First-principles data

r²SCAN gives Sr₃LaGe₄O₁₂ (space group Im3̄m) a volume of 11.5 Å³/atom. HSE06+D3 gives W₁₅Te₆Se₁₀S₁₄ (space group P3) a formation energy per atom of -0.62 eV/atom.